At the RPBE level, V_Rh-V_Al divacancy in rhodium aluminide (Pm-3m, no. 221) (remark: the same calculation in r2SCAN missed its lab check on diffusion in compounds) shows a migration barrier of 1.79 eV, a Q (formation plus migration), stoichiometric crystal at 300 °C of 3.51 eV and an activation energy for migration, measured from the lowest-lying metastable configuration on the path of 1.65 eV.
According to r2SCAN, the Al adatom on Al-terminated D513 Ni2Al3(0001) (unreconstructed, termination with the lowest surface energy) (remark: this method missed its lab check on pure metals' adatoms; uses lower magnetic states in which it wasn't relaxed; this ideal face wouldn't be stable in equilibrium) has a migration barrier of 0.73 eV.